{"formula": "CuInSnTeSe3", "sg": "#1", "xc": "HSE06", "average bond length from Se to its 3 closest atoms [angstrom]": 2.551}